DFT results

compound; space group; functional; result
Zn2SiTe4; I-42m, tetragonal; r2SCAN; "κph,a (300 K, r2SCAN BTE) 4.70 W m-1 K-1; phonon thermal conductivity along b at 300 K from r²SCAN Boltzmann transport calculations 4.70 W m-1 K-1; c-axis κ_lat at 300 K from first-principles Boltzmann transport (r²SCAN) 6.94 W m-1 K-1; Λ50 at 300 K (phonon BTE, r2SCAN) 112.0 nm; average LTC at 300 K excluding isotope scattering, from r2SCAN Boltzmann transport calculations 5.57 W m-1 K-1; four-phonon scattering fraction for heat-carrying modes at 300 K from the Boltzmann transport equation with r2SCAN 9.6 %"
Zn2Sn2AsP3; C2; r2SCAN; largest principal value of the r2SCAN BTE lattice thermal conductivity tensor at 300 K 27.66 W m-1 K-1